First-principles data

| Formula | Space group | System | Functional | Remark | Result |
|---|---|---|---|---|---|
| Pd$_3$RhNi | Cm | - | r2SCAN | - | density of states within about 0.2 eV of the Fermi level 0.980 states/eV per atom; spin polarisation near the Fermi level -59.03 %; largest spin moment on one atom 1.177 μB |
| Ni$_3$Mg | I4/mmm | on the lattice of Pd3Mg | PBEsol | doubtful: the average over energy may be far from the value at the Fermi level itself, and can even change the other way | density of states within about 0.2 eV of the Fermi level 1.435 states/eV per atom |
| La$_4$AsPTe$_2$ | Pmm2 | -1% biaxial strain in the (001) plane | optB88-vdW | - | density of states within about 0.2 eV of the Fermi level 0.315 states/eV per atom |
| HfZr$_3$Sb$_2$P$_2$ | P3m1 | -1% biaxial strain in the (10-10) plane | r2SCAN | - | density of states within about 0.2 eV of the Fermi level 0.238 states/eV per atom; energy relative to the unstrained cell 2.839 meV/atom; mean in-plane stress, positive in tension -2.206 GPa |
| NiFe$_8$Pt | Cmmm | - | PBEsol | - | density of states within about 0.2 eV of the Fermi level 1.056 states/eV per atom; spin polarisation near the Fermi level 10.22 %; largest spin moment on one atom 2.509 μB |
| Cu$_3$ZnTe$_4$ | P$\bar{4}$3m | - | r2SCAN | - | density of states within about 0.2 eV of the Fermi level 0.567 states/eV per atom |
| CdSnBi$_2$ | Pmmn | on the lattice of HgSnBi2 | r2SCAN | - | density of states within about 0.2 eV of the Fermi level 0.451 states/eV per atom |
| Ti$_3$NbCN$_3$ | Amm2 | - | TM | - | density of states within about 0.2 eV of the Fermi level 0.352 states/eV per atom |
| Cu$_2$SnTe$_3$ | Imm2 | at 3 GPa | v2-sregTM | - | density of states within about 0.2 eV of the Fermi level 0.084 states/eV per atom |
| CoCu$_4$Al$_5$ | C2/m | - | HISS | - | density of states within about 0.2 eV of the Fermi level 0.227 states/eV per atom |
| Y$_3$Se$_2$S$_2$ | C2/m | - | r2SCAN | - | density of states within about 0.2 eV of the Fermi level 0.335 states/eV per atom |
| MgIrLi$_2$ | P4/mmm | - | HSE06 | doubtful | density of states within about 0.2 eV of the Fermi level 0.249 states/eV per atom; mean Fermi velocity 9.806 10⁵ m/s |
| Co$_4$AgPd | P4/mmm | - | mBEEF | - | density of states within about 0.2 eV of the Fermi level 0.850 states/eV per atom; spin polarisation near the Fermi level -67.54 %; largest spin moment on one atom 1.954 μB |
| FeRh$_2$Pt$_3$ | P3m1 | - | PBEsol | - | density of states within about 0.2 eV of the Fermi level 1.408 states/eV per atom; spin polarisation near the Fermi level 3.05 %; largest spin moment on one atom 2.787 μB |
| Ga2TeS | P4/mmm | at 3 GPa | LDA | doubtful | density of states within about 0.2 eV of the Fermi level 0.341 states/eV per atom |
| PtCo$_3$Ag$_3$Cu | P$\bar{4}$m2 | - | LDA | - | density of states within about 0.2 eV of the Fermi level 1.117 states/eV per atom; spin polarisation near the Fermi level -73.51 %; largest spin moment on one atom 1.685 μB |
| Pt2In3 | P-3m1 | -4.5% uniaxial strain along [0001], other dimensions held | optB86b-vdW | - | density of states within about 0.2 eV of the Fermi level 0.235 states/eV per atom |
| AlB$_4$NP$_4$ | R3m | - | PBEsol | - | density of states within about 0.2 eV of the Fermi level 0.194 states/eV per atom |
| La$_3$Au$_2$Pb$_4$ | C2/m | - | PBEsol | - | density of states within about 0.2 eV of the Fermi level 0.498 states/eV per atom |
| CuGa2Te4 | P-42m | - | MS2 | - | density of states within about 0.2 eV of the Fermi level 0.495 states/eV per atom |
| CaLi | Pm$\bar{3}$m | - | mBEEF | - | density of states within about 0.2 eV of the Fermi level 0.922 states/eV per atom; mean Fermi velocity 5.445 10⁵ m/s |
| V5S4 | I4/m | +1% uniaxial strain along [001] | vdW-DF2 | - | density of states within about 0.2 eV of the Fermi level 0.682 states/eV per atom |
| HfMoTa2Si4 | Pmmm | - | r2SCAN | - | density of states within about 0.2 eV of the Fermi level 0.444 states/eV per atom |
| Nb$_3$Se | Pm$\bar{3}$n | - | r2SCAN | - | density of states within about 0.2 eV of the Fermi level 0.544 states/eV per atom |
| TaPtSe$_4$ | P2/m | - | LDA | - | density of states within about 0.2 eV of the Fermi level 0.541 states/eV per atom |
| Y2PN2 | I4/mmm | on the lattice of U2PN2 | BEEF-vdW | - | density of states within about 0.2 eV of the Fermi level 0.884 states/eV per atom |
| Mo$_3$Cr$_2$C$_2$N$_3$ | I4mm | - | PBEsol | - | density of states within about 0.2 eV of the Fermi level 0.572 states/eV per atom; spin polarisation near the Fermi level 29.44 %; largest spin moment on one atom 2.407 μB |
| CoAg | R-3m | at 8 GPa | HSE06 | - | density of states within about 0.2 eV of the Fermi level 0.438 states/eV per atom; spin polarisation near the Fermi level -52.59 %; largest spin moment on one atom 2.168 μB |
| Cu$_2$AsCl | P3m1 | at 3 GPa | PBEsol | - | density of states within about 0.2 eV of the Fermi level 0.357 states/eV per atom; mean Fermi velocity 5.174 10⁵ m/s |
| TiNb$_6$Al | Amm2 | - | SCAN+rVV10 | - | density of states within about 0.2 eV of the Fermi level 1.053 states/eV per atom |
| VWS2Se2 | P-6m2 | - | PBEsol | - | density of states within about 0.2 eV of the Fermi level 0.396 states/eV per atom; spin polarisation near the Fermi level -42.60 %; largest spin moment on one atom 0.836 μB |
| CoCu$_2$Al$_3$ | P$\bar{3}$m1 | on the lattice of PtCu2Al3 | r2SCAN | - | density of states within about 0.2 eV of the Fermi level 0.311 states/eV per atom |